rev-vdW-DF2//r2SCAN+rVV10 run on (0001) face of alpha-quartz SiO2 bearing 9.7 fluorine atoms per square nanometer, etch step (*O)SiF3 + HF(g) + NH3(g) → *OH + NH3(g) + SiF4(g) (HF breaking the last Si-O back bond, with NH3 as the proton's relay; once the site has reacted with 1 HF), 1.44 nm² cell (remark: not checked against measurements) finished: co-adsorption energy of the two reactant molecules (negative if bound) = -0.84 eV, E_rxn (non-interacting products minus non-interacting reactants) = -0.19 eV, ΔE_rxn from isolated reactants to adsorbed products (before desorption) = -1.30 eV, ΔE for desorbing both volatile reaction products = 1.11 eV
r2SCAN+rVV10 run on β-phase Si3N4(0001) at coverages of 6.0 NH2 nm⁻² and 6.0 NH nm⁻², reaction N-Zr(NMe2)3* + NH3 + NH3 → N-Zr(NH2)(NMe2)2* + HNMe2 + NH3 (co-reactant's ligand exchange; following N-H* + Zr(NMe2)4 → N-Zr(NMe2)3* + HNMe2; the grafted Zr is bonded to one NH and one NH2 of the surface), 1.50 nm² cell (remark: not checked against measurements; includes a rearrangement of the surface) finished: co-adsorption energy of both molecules before reaction, negative if bound = -0.97 eV